Crystal  Symmetry  Functional  Magnetic moment [μB/atom]
CaMnRuGe2  I-4m2  r²SCAN  0.61